First-principles data

With HSE06 on r2SCAN geometries, we obtain for Nb_Mg-doped MgZnO2 (Pmc21) at 12.5% site fraction, 2.6×10²¹ Nb/cm³ (chemically ordered alloy, periodic neutral impurities, r2SCAN lattice of the undoped host, spin-orbit coupling neglected) (remark: not checked against measurements) a Fermi level above the conduction band edge of 1.657 eV.
Calculations on MgZnO2 (Pmc21) with Hf on 3.12% of the Mg sites (6.6×10²⁰ cm⁻³) (ordered alloy, periodic array of neutral dopants, at the undoped r2SCAN lattice, no spin-orbit coupling) with LAK on r2SCAN geometries (remark: not checked against measurements) yield a Fermi level above the conduction band edge (undoped host with as many electrons in jellium) of 1.087 eV.
Calculations on Zn2SnO4 (P4122) with Si on 3.12% of the Zn sites (7.7×10²⁰ cm⁻³) (periodic array of neutral dopants, site beside 4 O, at the undoped r2SCAN lattice, site symmetry 2, no spin-orbit coupling) with LAK on r2SCAN geometries (remark: not checked against measurements; another form is close in energy, and other methods may prefer it) yield a Fermi level above the conduction band edge of 1.352 eV.
Calculations on C-substituted BP (F-43m, 1.56% C occupancy on the B site, 6.7×10²⁰ cm⁻³) (neutral dopants arranged periodically, fixed undoped r2SCAN cell, without spin-orbit interaction) with r2SCAN (remark: not checked against measurements) yield a Fermi level above the conduction band edge (undoped host with as many electrons in rigid bands) of 0.193 eV and a density of states at the Fermi level (undoped host with as many electrons in rigid bands) of 5.2e+21 per eV per cm³.
Calculations on Ta-doped α-Ga2O3 (R-3c) with 6.25% of the Ga sites substituted (2.6×10²¹ cm⁻³) (neutral dopants arranged periodically, fixed undoped r2SCAN cell, without spin-orbit interaction) with r2SCAN (remark: not checked against measurements; dopant states pin the Fermi level, so the carrier count is an estimate) yield a Fermi level above the conduction band edge (undoped host with as many electrons in rigid bands) of 0.994 eV and a density of states at the Fermi level (undoped host with as many electrons in rigid bands) of 1.5e+21 per eV per cm³.
With LAK on r2SCAN geometries, we obtain for wurtzite CdS, space group P6₃mc (No. 186), doped with Cl at 2.78% of the S sites (5.5×10^20 cm^-3) (ordered neutral dopants, r2SCAN+rVV10 lattice parameters of the pristine host, spin-orbit coupling neglected) (remark: not checked against measurements) a Fermi level above the conduction band edge of 0.870 eV.
Calculations on 3C-SiC (space group F-43m) with 1.56% of the C atoms replaced by Se (7.6×10²⁰ cm⁻³) (neutral dopants arranged periodically, fixed undoped r2SCAN cell, without spin-orbit interaction) with LAK on r2SCAN geometries (remark: not checked against measurements) yield a Fermi level above the conduction band edge (undoped host with as many electrons in rigid bands) of 0.627 eV and a density of states at the Fermi level (undoped host with as many electrons in rigid bands) of 4e+21 per eV per cm³.
With LAK on r2SCAN geometries, we obtain for wurtzite CdS, space group P6₃mc (No. 186), doped with Cl at 1.39% of the S sites (2.8×10^20 cm^-3) (ordered neutral dopants, r2SCAN+rVV10 lattice parameters of the pristine host, spin-orbit coupling neglected) (remark: not checked against measurements) a Fermi level above the conduction band edge of 0.617 eV.
With r2SCAN, we obtain for carbon-doped P6₃mc InN with 1.39% substitution on the indium sublattice (4.5×10²⁰ dopant atoms/cm³) (q = 0 dopants in a periodic supercell, undoped-host r2SCAN lattice parameters, site symmetry Cs, scalar-relativistic) (remark: not checked against measurements) a Fermi level above the conduction band edge (undoped host with as many electrons in jellium) of 1.255 eV.
With r2SCAN, we obtain for cubic SrTiO3 (Pm-3m) with Cl/(Cl+O) = 1.23% (6.2×10²⁰ cm⁻³) (neutral dopants arranged periodically, fixed undoped r2SCAN cell, without spin-orbit interaction) (remark: not checked against measurements; forms that distort the whole host were lower) a Fermi level above the conduction band edge (undoped host with as many electrons in rigid bands) of 0.112 eV and a density of states at the Fermi level (undoped host with as many electrons in rigid bands) of 9.3e+21 per eV per cm³.
With HSE06 on r2SCAN geometries, we obtain for β-Ga2O3 (C2/m) with substitutional I_O at a concentration of 3.2×10²¹ cm⁻³ (5.56% of O sites) (periodic array of neutral dopants, site next to 3 Ga (1 tetrahedral), undoped r2SCAN lattice, no SOC) (remark: not checked against measurements) a Fermi level above the conduction band edge (undoped host with as many electrons in rigid bands) of 1.933 eV and a density of states at the Fermi level (undoped host with as many electrons in rigid bands) of 3.4e+21 per eV per cm³.
With HSE06 on r2SCAN geometries, we obtain for Nb_Zn-doped MgZnO2 (Pmc21) at 6.25% site fraction, 1.3×10²¹ Nb/cm³ (chemically ordered alloy, periodic neutral impurities, r2SCAN lattice of the undoped host, spin-orbit coupling neglected) (remark: not checked against measurements) a Fermi level above the conduction band edge (undoped host with as many electrons in rigid bands) of 1.103 eV and a density of states at the Fermi level (undoped host with as many electrons in rigid bands) of 2.2e+21 per eV per cm³.
With r2SCAN, we obtain for germanium-doped c-BN (F-43m) (Ge on 6.25% of B sites, 5.3×10²¹ Ge atoms per cm³) (neutral dopants arranged periodically, fixed undoped r2SCAN cell, without spin-orbit interaction) (remark: not checked against measurements; the Fermi level is uncertain) a Fermi level above the conduction band edge of 1.144 eV.
With TASK on r2SCAN geometries, we obtain for phosphorus-doped P6₃mc ZnO with 1.39% substitution on the zinc sublattice (5.9×10²⁰ dopant atoms/cm³) (regular array of uncharged dopant atoms, r2SCAN-optimized cell of the undoped host, site point group 3m, spin-orbit effects omitted) (remark: not checked against measurements) a Fermi level above the conduction band edge (undoped host with as many electrons in jellium) of 1.419 eV.
Calculations on R3m InGaZnO4 with B substituted for 6.25% of the Zn atoms (7.7×10²⁰ cm⁻³) (crystal with Ga and Zn in separate layers, periodic array of neutral dopants, at the undoped r2SCAN lattice, site symmetry m, no spin-orbit coupling) with r2SCAN (remark: not checked against measurements; another form is close in energy, and other methods may prefer it) yield a Fermi level above the conduction band edge (undoped host with as many electrons in rigid bands) of 1.000 eV and a density of states at the Fermi level (undoped host with as many electrons in rigid bands) of 1.5e+21 per eV per cm³.
With LAK on r2SCAN geometries, we obtain for Ce-doped Zn2SnO4 (P4122) with 3.12% of the Zn sites substituted (7.7×10²⁰ cm⁻³) (periodic supercell, dopant charge state q = 0, site next to 4 O, undoped r2SCAN cell parameters, SOC not included) (remark: not checked against measurements; the relaxation didn't fully converge; the Fermi level is uncertain) a Fermi level above the conduction band edge of 0.917 eV.
Calculations on CdTe (F-43m) with Cl on 3.12% of the Te sites (4.5×10²⁰ cm⁻³) (periodic array of neutral dopants, at the undoped r2SCAN+rVV10 lattice, no spin-orbit coupling) with LAK on r2SCAN geometries (remark: not checked against measurements) yield a Fermi level above the conduction band edge (undoped host with as many electrons in rigid bands) of 0.967 eV and a density of states at the Fermi level (undoped host with as many electrons in rigid bands) of 2e+21 per eV per cm³.
With LAK on r2SCAN geometries, we obtain for BP (space group F-43m) doped with Ge to 1.3×10²¹ cm⁻³ (3.12% substitution of B) (neutral dopants arranged periodically, fixed undoped r2SCAN cell, without spin-orbit interaction) (remark: not checked against measurements) a Fermi level above the conduction band edge (undoped host with as many electrons in jellium) of 0.297 eV.
Calculations on cubic SrTiO3 (Pm-3m) with Nb/(Nb+Ti) = 3.7% (6.2×10²⁰ cm⁻³) (neutral dopants arranged periodically, fixed undoped r2SCAN cell, without spin-orbit interaction) with TASK on r2SCAN geometries (remark: not checked against measurements; forms that distort the whole host were lower) yield a Fermi level above the conduction band edge (undoped host with as many electrons in jellium) of 0.103 eV.
With HSE06 on r2SCAN geometries, we obtain for In2O3 (Ia-3) with Se on 6.25% of the In sites (1.9×10²¹ cm⁻³) (periodic array of neutral dopants, site beside 6 O, at the undoped r2SCAN lattice, site symmetry 1, no spin-orbit coupling) (remark: not checked against measurements; another form is close in energy, and other methods may prefer it) a Fermi level above the conduction band edge (undoped host with as many electrons in jellium) of 1.774 eV.
With LAK on r2SCAN geometries, we obtain for anatase TiO2 (I41/amd) with Sb/(Sb+Ti) = 1.56% (4.6×10²⁰ cm⁻³) (neutral dopants arranged periodically, fixed undoped r2SCAN cell, without spin-orbit interaction) (remark: not checked against measurements) a Fermi level above the conduction band edge (undoped host with as many electrons in rigid bands) of 0.206 eV and a density of states at the Fermi level (undoped host with as many electrons in rigid bands) of 3.7e+21 per eV per cm³.
Calculations on wurtzite CdSe, space group P6₃mc (No. 186), doped with In at 1.39% of the Cd sites (2.4×10^20 cm^-3) (ordered neutral dopants, r2SCAN+rVV10 lattice parameters of the pristine host, spin-orbit coupling neglected) with TASK on r2SCAN geometries (remark: not checked against measurements) yield a Fermi level above the conduction band edge (undoped host with as many electrons in jellium) of 0.687 eV.
Calculations on GaP (F-43m) with Te on 6.25% of the P sites (1.5×10²¹ cm⁻³) (periodic array of neutral dopants, at the undoped r2SCAN lattice, no spin-orbit coupling) with r2SCAN (remark: not checked against measurements) yield a Fermi level above the conduction band edge (undoped host with as many electrons in rigid bands) of 0.309 eV and a density of states at the Fermi level (undoped host with as many electrons in rigid bands) of 9.7e+21 per eV per cm³.
With LAK on r2SCAN geometries, we obtain for InGaZnO4 (R3m) with W on 4% of the In sites (4.9×10²⁰ cm⁻³) (crystal with Ga and Zn in separate layers, periodic array of neutral dopants, at the undoped r2SCAN lattice, site symmetry 3m, no spin-orbit coupling) (remark: not checked against measurements; dopant states pin the Fermi level, so the carrier count is an estimate) a Fermi level above the conduction band edge (undoped host with as many electrons in rigid bands) of 0.588 eV and a density of states at the Fermi level (undoped host with as many electrons in rigid bands) of 9.2e+20 per eV per cm³.